Simulation summary

Calculations on Sc4Pd5Au (C2/m) with DFT (r2SCAN) (remark: metallic, and in good metals electrons carry most of the heat) yield a B/G of 4.97, a vl of 4.27 km/s, a transverse wave speed cT of 1.70 km/s, a Debye velocity of 1.93 km/s, a Debye temperature θD of 222 K and a minimum lattice contribution to the thermal conductivity of 0.64 W/(m·K).

With DFT (r2SCAN), we obtain for Sc4Pt2AgAu (R-3m) (remark: metallic, and in good metals electrons carry most of the heat) a B/G of 3.43, a vl of 4.22 km/s, a transverse wave speed cT of 1.93 km/s, a Debye velocity of 2.18 km/s, a Debye temperature θD of 245 K and a minimum lattice contribution to the thermal conductivity of 0.64 W/(m·K).

With DFT (r2SCAN), we obtain for HoPdGa2 (Cmcm) (remark: metallic, and in good metals electrons carry most of the heat) a B/G of 1.97, a vl of 4.43 km/s, a transverse wave speed cT of 2.44 km/s, a Debye velocity of 2.71 km/s, a Debye temperature θD of 308 K and a minimum lattice contribution to the thermal conductivity of 0.75 W/(m·K).

Calculations on Co3NiAl4 (P4/mmm) with DFT (r2SCAN) (remark: metallic, and in good metals electrons carry most of the heat) yield a B/G of 1.52, a vl of 7.35 km/s, a transverse wave speed cT of 4.35 km/s, a Debye velocity of 4.82 km/s, a Debye temperature θD of 636 K and a minimum lattice contribution to the thermal conductivity of 1.8 W/(m·K).